Computed values

1. δ3-MoN: WC electronic density of states near the Fermi level (within about 0.4 eV) 0.409 states/eV per atom
2. S₆Sn₂Zr, two-dimensional structure, ε_biax = -0.5% in plane: HSE06@PBE electron affinity 5.37 eV